Simulation summary

SrMg (110) (Pm-3m)/ZrCoBi (110) (F-43m) interface | r²SCAN+rVV10 | shortest distance across 3.01 Å | interface dipole -0.882 eV
FePt (001) (P4/mmm)/CuCrO<sub>2</sub> (1-102) (R-3m) interface | r²SCAN+rVV10 | shortest distance across 1.92 Å | interface dipole 0.611 eV
PrBr<sub>3</sub> (10-10) (P6<sub>3</sub>/m)/Si (111) (Fd-3m) interface | r²SCAN+rVV10 | shortest distance across 2.45 Å
Cu (110) (Fm-3m)/SrY<sub>2</sub>O<sub>4</sub> (001) (Pnma) interface | r²SCAN+rVV10 | shortest distance across 1.97 Å | interface dipole 1.59 eV
IrO<sub>2</sub> (101) (P4<sub>2</sub>/mnm)/Ag<sub>2</sub>O<sub>3</sub> (010) (Fdd2) interface, coincidence cell 2 | r²SCAN+rVV10 | shortest distance across 1.81 Å | interface dipole -1.03 eV
Al (100) (Fm-3m)/CuCrO<sub>2</sub> (1-102) (R-3m) interface | r²SCAN+rVV10 | shortest distance across 1.79 Å | interface dipole 0.123 eV
NdGa<sub>2</sub> (0001) (P6/mmm)/NaAlF<sub>4</sub> (010) (Cmcm) interface | r²SCAN+rVV10 | shortest distance across 2.63 Å | interface dipole 2.83 eV
Zr<sub>3</sub>O (0001) (R-3c)/MgAl<sub>2</sub>Se<sub>4</sub> (0001) (R-3m) interface | r²SCAN+rVV10 | shortest distance across 2.69 Å | interface dipole 0.751 eV
YSi<sub>2</sub> (10-10) (P6/mmm)/BaTiO<sub>3</sub> (11-20) (R3m) interface | r²SCAN+rVV10 | shortest distance across 1.67 Å | interface dipole 1.06 eV
P-3m1 Sc2C(01-11) on F-43m AlP(110) | r²SCAN+rVV10 | shortest distance across 2.01 Å | interface dipole -1.33 eV
Li (110) (Im-3m)/ZnWO<sub>4</sub> (010) (P2/c) interface | r²SCAN+rVV10 | shortest distance across 1.81 Å | interface dipole -0.916 eV
HfSi<sub>2</sub> (010) (Cmcm)/Ag (100) (Fm-3m) interface, coincidence cell 3 | r²SCAN+rVV10 | shortest distance across 2.49 Å
P63/mmc Zr(0001) on P4/nmm SrHCl(001) | r²SCAN+rVV10 | shortest distance across 2.64 Å | interface dipole 1.19 eV
TmIn<sub>3</sub> (111) (Pm-3m)/SrCu<sub>2</sub>O<sub>2</sub> (100) (I4<sub>1</sub>/amd) interface | r²SCAN+rVV10 | shortest distance across 2.09 Å | interface dipole 1.45 eV
Ru (0001) (P6<sub>3</sub>/mmc)/KBr (100) (Fm-3m) interface | r²SCAN+rVV10 | shortest distance across 2.84 Å | interface dipole 2.33 eV
Nb<sub>5</sub>B<sub>6</sub> (010) (Cmmm)/Mg<sub>2</sub>Si (111) (Fm-3m) interface | r²SCAN+rVV10 | shortest distance across 2.32 Å | interface dipole 0.881 eV
YCo<sub>5</sub> (0001) (P6/mmm)/GeTe (111) (Fm-3m) interface | r²SCAN+rVV10 | shortest distance across 2.42 Å | interface dipole 0.171 eV
VNi<sub>3</sub> (101) (I4/mmm)/CdSe (110) (F-43m) interface | r²SCAN+rVV10 | shortest distance across 2.46 Å | interface dipole 0.347 eV
TaN (10-10) (P-6m2)/Bi<sub>2</sub>O<sub>3</sub> (010) (P2<sub>1</sub>/c) interface | r²SCAN+rVV10 | shortest distance across 1.85 Å | interface dipole 2.93 eV
Hf (0001) (P6<sub>3</sub>/mmc)/SiGe (110) (F-43m) interface | r²SCAN+rVV10 | shortest distance across 2.54 Å | interface dipole -0.144 eV
XeF<sub>2</sub> (101) (I4/mmm)/Cu<sub>2</sub>O (110) (Pn-3m) interface | r²SCAN+rVV10 | shortest distance across 1.78 Å
NdCd (110) (Pm-3m)/PtS (101) (P4<sub>2</sub>/mmc) interface | r²SCAN+rVV10 | shortest distance across 2.62 Å | interface dipole -1.46 eV
PtSi (101) (Pnma)/InGaAs<sub>2</sub> (112) (P-4m2) [zincblende (110)] interface | r²SCAN+rVV10 | shortest distance across 2.39 Å | interface dipole 0.583 eV
Zr<sub>2</sub>InN (0001) (P6<sub>3</sub>/mmc)/ZrSe<sub>2</sub> (0001) (P-3m1) interface | r²SCAN+rVV10 | shortest distance across 2.58 Å | interface dipole -0.674 eV